DFT results

Mg0.375Zn0.625O/ZnO on GaN(0001) | HSE06 + SOC (remark: this method failed a lab check: barrier for holes) | hole barrier from the first layer into the second: -0.364 eV